{"formula": "cubic tungsten", "sg": "Im-3m, No. 229", "case": "free-standing 3.02 nm thick (111) film, 33 atomic layers", "xc": "DFT (r2SCAN)", "remark": "not checked against measurements", "excess energy over the bulk crystal (0 K) [eV/atom]": 0.252, "excess energy per nominal surface area (0 K) [J/m²]": 3.83}
{"formula": "trimethyl(pyrrolidino)silane adsorbed on hydroxylated α-Al2O3(0001), with 15.3 bridging OH per nm²", "case": "coverage 0.73 per nm², intact", "xc": "r2SCAN+rVV10", "shortest hydrogen bond (O-H···N, from the surface's H to the acceptor) [Å]": 2.07, "largest change in Si-N bond length on adsorption [Å]": 0.026, "largest change in C-N bond length on adsorption [Å]": 0.020}